Computed values

[BEEF-vdW] tetragonal IrCo8 in No. 139: density of states within about 0.2 eV of the Fermi level = 1.211 states/eV per atom, spin polarisation near the Fermi level = -58.74 %, largest spin moment on one atom = 1.671 μB
[DFT (r2SCAN)] tetragonal WPd4 in No. 87: lattice constant a = 6.222 Å, lattice constant c = 3.840 Å, density = 13.62 g/cm³, mean distance to the nearest neighbour = 2.718 Å, mean distance from W to its 12 nearest neighbours = 2.747 Å
[hybrid DFT (HSE06)] tetragonal V2Ru3Zn in No. 123: density of states within about 0.4 eV of the Fermi level = 0.384 states/eV per atom
[r2SCAN+SOC] orthorhombic ScPdAg in No. 63, neutral v_Sc, 36-atom cell, from the pure elements (remark: doubtful: it includes the strain energy of another functional's geometry): formation energy = 2.6 eV
[DFT (LDA)] beryllium nitride, slab cut parallel to the (10-10) plane, about 7 Å thick, with Zn for the outermost Be: ionization energy = 4.7 eV
[EAM (force field)] (11-20)-oriented rhombohedral PtPd2Au surface in No. 166, 11.1 Å film: surface energy = 1.8 J/m²
[DFT-PBEsol] tetragonal Ti2MnRh2CuGa2 in No. 115, neutral Rh_Cu, 32-atom cell: density of states within about 0.4 eV of the Fermi level = 0.416 states/eV per atom
[SCAN+rVV10] (1 0 0)-oriented tetragonal YCo2Si2 surface in No. 139, 9.6 Å film: work function = 4.3 eV
[DFT (r2SCAN)] (1 0 0)-oriented tetragonal ScMnRuSi2 surface in No. 119, 3.9 Å film: mean distance to the nearest neighbour = 2.445 Å, distance between the film's outermost nuclei = 3.118 Å, shortest distance between two atoms = 2.313 Å
[hybrid DFT (HSE06)] Fr2MoOCl5 in I4mm, (100) surface, 14.5 Å film: magnetic moment = 0.1 μB per atom
[DFT (r2SCAN)] rhombohedral Be3ZnTeS3 in No. 160: longitudinal speed of sound in a polycrystal = 6.293 km/s, transverse speed of sound in a polycrystal = 3.666 km/s, elastic Debye temperature = 465.1 K
[DFT (r2SCAN)] tetragonal Sc5CN4 in No. 87: formation energy = -1.8 eV per atom
[SCAN] monoclinic MgCd3ZnTe5 in No. 8, neutral Zn_Te (next to 3 Cd and 1 Zn), 30-atom cell, from the pure elements (remark: doubtful: it includes the strain energy of another functional's geometry): formation energy = 3.4 eV
[DFT (r2SCAN)] alpha-Y2NCl3, neutral v_Cl (8-fold site), 24-atom cell: mean outward shift of the defect site's first shell of neighbours = 0.009 Å, largest shift of a host atom = 0.027 Å
[r2SCAN+D3(BJ)] tetragonal Ru2RhAl3 in No. 123: volume = 13 Å³ per atom
[hybrid DFT (HSE06)] tetragonal Hf4CuSi in No. 124, Y_Hf, 1 in 16: density of states within about 0.4 eV of the Fermi level = 0.654 states/eV per atom
[hybrid DFT (HSE06)] (1 1 0)-oriented elpasolite-type Cs2NaAlF6 surface, 9.1 Å film: electron affinity = 1.5 eV
[DFT-PBEsol] KNbO3 in Pm, As substituting for Nb, 1 in 8: mean distance from the doped site to its 6 nearest neighbours = 1.922 Å, change in volume per atom = -2.458 %
[r2SCAN+SOC] La2Cu2O5 in Pbam, Zr substituting for La, 1 in 8: density of states within about 0.4 eV of the Fermi level = 0.257 states/eV per atom
[DFT-PBEsol] (0 1 0)-oriented orthorhombic Y2NiP surface in No. 38, 11.6 Å film: density of states within about 0.2 eV of the Fermi level = 0.938 states/eV per atom
[AM05] tetragonal Cu5Al4 in No. 139: density of states within about 0.4 eV of the Fermi level = 0.309 states/eV per atom
[DFT-PBEsol] tetragonal FePt2Ni in No. 123, Co_Fe, 25% Co: density of states within about 0.4 eV of the Fermi level = 1.045 states/eV per atom, spin polarisation near the Fermi level = -50.71 %, net spin moment of the cell = 17.44 μB, largest spin moment on one atom = 3.142 μB
[r2SCAN-L] orthorhombic ordered Sc0.5Al0.5N in No. 25, neutral v_N (site 6 of 6), 48-atom cell (remark: doubtful): net spin moment of the cell = 0.265 μB, largest spin moment on one atom = 0.024 μB
[DFT (r2SCAN)] (1 1 0)-oriented tetragonal TaAuAg surface in No. 129, 8.1 Å film: work function = 4.4 eV